Calculated properties

## cubic Mg2Ge
HSE06 results
calculated widest gap in the density of states around EF: 0.543 eV
calculated occupied-unoccupied gap: 0.543 eV
experiment: band gap 0.54 eV (antifluorite, 298 K)

## FeLi2Br4 (Cmmm)
HSE06 results
remark: doubtful
calculated widest gap in the density of states around EF: 3.327 eV

## Mg2SiTe4 (I-42m)
HISS results
calculated widest gap in the density of states around EF: 2.601 eV
calculated occupied-unoccupied gap: 2.601 eV

## Bi4ScSbTe9 (Cm), germanium-for-bismuth substitution (site 3 of 4), 1 out of 12
HSE06+D3(BJ) results
calculated widest gap in the density of states around EF: 0.929 eV
calculated occupied-unoccupied gap: 0.000 eV